uncovered (110) face of molybdenum, C atom (in C4H9S; bonded to 2 H and 2 C; the lower in binding energy of 2 such) of reacted BuSH (split into C4H9S (on Mo) and H (on Mo)), coverage = 0.89/nm2 by r²SCAN+rVV10 (remark: other products may be lower) -> r(C-H) 1.10 angstrom, r(C-C) 1.52 angstrom, perpendicular height above the outermost heavy atom of the adsorbate-free substrate 3.9 angstrom
Ru(0001) surface with a 1/4 ML p(2×2) oxygen adlayer in hcp hollow sites, C atom (bonded to H, 2 C and Co; one of 5 alike) of intact adsorbed CoCp(CO)2, coverage = 0.99/nm2 by r²SCAN+rVV10 -> r(C-H) 1.08 angstrom, minimum C–C bond length 1.42 angstrom, longest C-C bond distance 1.43 angstrom, r(C-Co) 2.08 angstrom, perpendicular height above the outermost heavy atom of the adsorbate-free substrate 3.1 angstrom
a-SiO2 (4.1 OH/nm²), C atom (in a molecule with no bond to the surface; bonded to H, N and 2 C; one of 2 alike) of intact adsorbed SiH3(NiPr2), coverage = 0.69/nm2 by r²SCAN+rVV10 (remark: one small patch, and a learned potential made the glass; the surface is metastable, as it has a lower form; at best metastable, as a reacted form is lower) -> r(C-H) 1.09 angstrom, r(C-N) 1.50 angstrom, minimum C–C bond length 1.52 angstrom, longest C-C bond distance 1.53 angstrom, perpendicular height above the outermost heavy atom of the adsorbate-free substrate 0.8 angstrom